{"compound": "hydrogen-passivated silicon (001) surface with 2×1 periodicity", "system": "reaction SiH3(g) + H* → SiH4(g) (abstraction by a radical) at a surface Si atom, 2.36 nm² supercell", "method": "r²SCAN+rVV10", "Si-H distance at the transition state (a bond that the reaction forms) [Å]": 2.06, "Si-H distance at the transition state (a bond that the reaction breaks) [Å]": 1.57, "lower bound on the transition state's imaginary frequency [cm-1]": 228}
{"compound": "methylated amorphous SiO2 (a model of SiOCH), with 2.8 Si-CH3 and 1.4 OH per nm²", "system": "reaction C3H9Si* + H2 → C3H10Si + H* at a full inhibitor layer of (diethylamino)trimethylsilane (bound by SiMe3(NEt2) + H* → SiC3H9* + C4H11N; 0.7 per nm²), 1.45 nm² cell", "method": "r²SCAN+rVV10", "remark": "one patch of a glass that a learned potential made; the slab may have a lower form", "Si-H distance at the transition state (a bond that the reaction forms) [Å]": 1.74, "H-O distance at the transition state (a bond that the reaction forms) [Å]": 1.30, "H-H distance at the transition state (a bond that the reaction breaks) [Å]": 0.93, "Si-O distance at the transition state (a bond that the reaction breaks) [Å]": 2.08, "lower bound on the transition state's imaginary frequency [cm-1]": 937, "zero-point correction to the transition-state energy (relative to the separated reactants) [eV]": 0.10}